Computed values

Formula & Symmetry & Functional & Result \\
\hline
Ge$_{2}$Pd & Pnnm, #58 & r²SCAN & nearest neighbours (Ge–Ge) 2.51 Å; nearest neighbours (Pd–Ge) 2.53 Å \\
KPPdSe$_{4}$ & I4/mcm, #140 & r2SCAN+rVV10 & nearest neighbours (P–Se) 2.22 Å; nearest neighbours (Pd–Se) 2.45 Å; nearest neighbours (K–Se) 3.38 Å \\
Ba8Pt3Au2 & C2/m & r²SCAN & nearest neighbours (Ba–Pt) 3.10 Å; nearest neighbours (Ba–Au) 3.36 Å \\
B$_{2}$Os$_{2}$Th & Fddd, #70 & r²SCAN & nearest neighbours (Os–B) 2.09 Å; nearest neighbours (Th–B) 2.87 Å \\